Simulation summary

At the PET-OMat-S (machine-learned potential) level, GaIn3P3Sb (Cm) (remark: without LO-TO splitting) shows a highest optical phonon frequency at Γ of 293 1/cm.
At the PBEsol level, AuCs2As (Cmcm) (+0.75% biaxial strain in the (001) plane) (remark: without LO-TO splitting) shows a highest optical phonon frequency at Γ of 205 1/cm.
According to MACE-MPA-0 (machine-learned potential), SrBaO4 (C2/m) (remark: without LO-TO splitting) has a highest optical phonon frequency at Γ of 900 1/cm.
At the rVV10 level, Sn3PtS6Se2 (P3m1) (+2.4% uniaxial strain along [11-20], other dimensions held) (remark: without LO-TO splitting) shows a highest optical phonon frequency at Γ of 316 1/cm.